Computed values

compound, space group, system, theory, remark, result, expt.
Ge3O12Pb3W, "R3, rhombohedral", "ε_biax = +2% in the (0001) plane, all other strains zero", DFT-PBEsol, doubtful, hole mass (harmonic mean over directions) 5.541 m_e, -
ordered SrHf0.5Ti0.5O3, "Amm2, orthorhombic", shear strain of +4.5% between the [001] and [100] directions, mBJ, doubtful, hole mass (harmonic mean over directions) 1.587 m_e, -
ordered Sn0.75Si0.25C, "P-43m, cubic", -, DFT (LDA), -, hole mass (harmonic mean over directions) 0.502 m_e; shear modulus (Hill average) 106.2 GPa; Young's modulus (Hill average) 261.7 GPa; elastic constant C11 256.5 GPa; elastic constant C12 116.0 GPa, -
BeCd2ZnSe4, Pm, +1.5% biaxial strain in the (100) plane, mBJ, -, hole mass (harmonic mean over directions) 0.530 m_e, -
ordered Ga0.2Al0.8As, "Cm, monoclinic", uniaxial strain ε = -2% along [001], DFT-PBEsol, -, "hole mass (harmonic mean over directions) 0.213 m_e; energy relative to the unstrained cell 3.615 meV/atom; uniaxial stress, positive in tension -2.499 GPa", -
matlockite-type SrFCl, P4/nmm, "+3% uniaxial strain along [100], other dimensions held", DFT (LDA), -, hole mass (harmonic mean over directions) 1.423 m_e, -
ordered Sn0.75Ge0.25O2, "Immm, orthorhombic", +1.5% (100) biaxial strain, DFT-PBEsol, -, "hole mass (harmonic mean over directions) 1.409 m_e; energy relative to the unstrained cell 4.289 meV/atom; mean in-plane stress, positive in tension 4.207 GPa", -
AlGaInN3, "P3m1, trigonal", -, PBE+D3(BJ), -, hole mass (harmonic mean over directions) 0.702 m_e, -
GeLu2O7Si, "Pm, monoclinic", -, BLYP, doubtful, hole mass (harmonic mean over directions) 4.509 m_e, -
CsSnI3, P4/mbm, -, DFT-PBEsol, -, hole mass (harmonic mean over directions) 0.086 m_e, -
ordered GeS0.75Se1.25, "C2, monoclinic", -, optB88-vdW, -, hole mass (harmonic mean over directions) 1.563 m_e, -
Tl2ClBr, P4mm, -, DFT (LDA), -, hole mass (harmonic mean over directions) 0.270 m_e; shear modulus (Hill average) 16.10 GPa; Young's modulus (Hill average) 42.76 GPa; elastic constant C11 60.19 GPa; elastic constant C12 32.07 GPa, -
AlBN2, "P3m1, trigonal", -2% (0001) biaxial strain, DFT-PBEsol, -, "hole mass (harmonic mean over directions) 0.862 m_e; energy relative to the unstrained cell 12.28 meV/atom; mean in-plane stress, positive in tension -12.19 GPa", -
InGaAl2N4, P3m1, +1% biaxial strain in the (11-20) plane, DFT-PBE, -, hole mass (harmonic mean over directions) 0.711 m_e, -
O2Ti, "P6222, hexagonal", -, optB88-vdW, doubtful, hole mass (harmonic mean over directions) 1.708 m_e, "O2Ti (anatase, I41/amd): hole mass = 0.8 m_e (298 K)"
ordered Hf0.5Zr0.5GeO4, "I-4, tetragonal", -, DFT-PBEsol, doubtful, hole mass (harmonic mean over directions) 1.441 m_e, -
Hf3ZrO8, P1, -0.75% biaxial strain in the (001) plane, SCAN, -, hole mass (harmonic mean over directions) 1.967 m_e, -
AlGaInO6Sc, "R3, rhombohedral", "ε_biax = -2.25% in the (0001) plane, all other strains zero", vdW-DF, doubtful, hole mass (harmonic mean over directions) 2.027 m_e, -
α-cristobalite SiO2, P41212, at 6 GPa, r²SCAN+rVV10, -, hole mass (harmonic mean over directions) 1.781 m_e, -
AlAs3Ga2, "Cm, monoclinic", -, DFT-PBEsol, -, hole mass (harmonic mean over directions) 0.137 m_e, -
HfZr2O6, P-3m1, -, rSCAN, -, hole mass (harmonic mean over directions) 0.716 m_e, -
ordered InSe0.5S0.5, "P-6m2, hexagonal", -, DFT-r2SCAN, -, hole mass (harmonic mean over directions) 0.244 m_e, -
ordered AlIn0.5Ga0.5S3, "R3, rhombohedral", -, DFT (LDA), -, hole mass (harmonic mean over directions) 0.621 m_e, -
Cs2PtC2, P-3m1, -1.5% biaxial strain in the (10-10) plane, DFT-PBE, doubtful, hole mass (harmonic mean over directions) 0.340 m_e, -
PbCdS2, P3m1, at 3 GPa, DFT-r2SCAN, -, hole mass (harmonic mean over directions) 0.640 m_e, -
LaLiO12Pb2Ti4, "I4/mmm, tetragonal", -, AM05, doubtful, hole mass (harmonic mean over directions) 1.398 m_e, -
N2W, "Fd-3m, cubic", -, DFT-PBE, doubtful, hole mass (harmonic mean over directions) 0.353 m_e, -
ordered W0.5Mo0.5SSe, "Pm, monoclinic", -1% (001) biaxial strain, PBE+D3(BJ), -, "hole mass (harmonic mean over directions) 0.871 m_e; energy relative to the unstrained cell 3.037 meV/atom; mean in-plane stress, positive in tension -2.663 GPa", -
Br6Cs2PbZn, "P4/mmm, tetragonal", -, DFT-r2SCAN, -, hole mass (harmonic mean over directions) 0.232 m_e, -
ordered GeS0.25Se0.5Te0.25, "Pm, monoclinic", "[010] axis strained by +1%, remaining dimensions unchanged", DFT (LDA), -, hole mass (harmonic mean over directions) 0.665 m_e, -
ordered AlSe0.5S0.5, -, "2D form, biaxial in-plane strain ε = +1.5%", DFT-PBEsol, doubtful, hole mass (harmonic mean over directions) 2.702 m_e, -
AlCd2InO5, P63/mmc, -, mBJ, -, hole mass (harmonic mean over directions) 2.255 m_e, -